| Formula | Symmetry | Method | Remark | Mixing energy relative to Cu2MnGeS4 and Cu2MnSiS4 in the Pmn21 structure [meV/atom] |
|---|---|---|---|---|
| monoclinic Cu4Mn2SiGeS8 | Pm | DFT-LDA | doubtful: it includes the strain energy of another functional's geometry | 1.044 |